Simulation summary

V4Bi6SrO20 (#2) | r²SCAN | electron effective mass for density of states calculations: 4.4 m0 | Nc at 300 K: 2.3e+20 cm^-3 | energy distance from the lowest conduction band to the next: 0.11 eV | valence-band hole effective mass: 3.7 m0 | m*_DOS,h: 5.6 m0 | valence-band effective DOS at 300 K: 3.3e+20 cm^-3